ωB97M-V//ωB97X-D3(BJ) run on the gas-phase dissociation NiF2⁺ → NiF⁺ + F (remark: not checked against measurements) finished: dissociation energy (T = 0 K) = 1.96 eV
RPBE//r2SCAN+rVV10 run on α-cristobalite SiO2(101) at a surface fluorine density of 4.9 nm⁻², reaction Si* + F* + CH3COOH(g) → Si(CH3COO)* + HF(g) at a top Si atom (originally bonded to 3 O and 1 F), 1.63 nm² cell (remark: not checked against measurements) finished: reaction energy ΔE for taking up the ligand = 0.66 eV
r2SCAN run on a-InGaZnO4 (cooling rate 270 K/ps), Zn atom (bonded to 4 O; 3.51 Å from the defect) at an O vacancy holding two H (charge 0; as two H on metals; the missing O was bonded to 2 In and 1 Ga; nearest metals Ga at 1.8 Å, In at 2.3 Å, Zn at 2.8 Å, In at 2.9 Å and Zn at 3.5 Å) (remark: such values missed their lab check; a learned potential made the glass; includes a lasting rearrangement of the glass) finished: C_Q(⁶⁷Zn) = 38.2 MHz, electric field gradient asymmetry parameter = 0.51
RPBE-D3//r2SCAN+rVV10 run on AlMe3 adsorbed on hydroxylated MgO(111), with 13.1 bridging OH per nm², coverage 1.09 per nm², intact (remark: not checked against measurements; counts from the monomer, though the vapour can be largely dimers) finished: energy of adsorption, negative when adsorption is favorable = -1.71 eV
rev-vdW-DF2 run on reaction Ir(EtCp)* + H* → Ir* + EtCpH* on Si-terminated IrSi(011) (axes b < a < c), EtCpH: 1-ethylcyclopentadiene (remark: this method missed its lab check; the saddle is only one stage's, and another may be higher; a much lower path may exist; DFT didn't follow the whole path) finished: transition-state energy relative to the separately adsorbed reactants = 2.48 eV
LDA run on wurtzite Ga0.75Sc0.25N with 16.7% Al on the cation sublattice, stress-free, one quasi-random Ga28Sc12Al8N48 cell, single domain (remark: not checked against measurements) finished: elastic stiffness coefficient c11 (Voigt notation) = 308 GPa, elastic stiffness coefficient c12 (Voigt notation) = 149 GPa, elastic stiffness coefficient c13 (Voigt notation) = 127 GPa, elastic stiffness coefficient c33 (Voigt notation) = 262 GPa, elastic stiffness coefficient c44 (Voigt notation) = 83 GPa
rev-vdW-DF2 on r2SCAN+rVV10 geometries run on amorphous Al2SiO5 network, one N2 molecule, at one cell's bottleneck, in a ring of 3 Al, 3 Si and 6 O atoms, centred 1.95 Å from the nearest atom of the undisturbed glass, closest contact N to O 2.25 Å (remark: not checked against measurements; a learned potential made the glass; bonds of the glass change; the top is approximate, as no saddle converged) finished: percolation barrier for permeation through the glass, measured from the free gas = 3.22 eV
rev-vdW-DF2 run on Hf(N(CH3)2)Cp adsorbed on Si-terminated HfSi(210) (axes b < c < a) (remark: this method missed its lab check) finished: formation energy ΔE_f with respect to solid hafnium and gaseous CH4, NH3 and H2 = 4.35 eV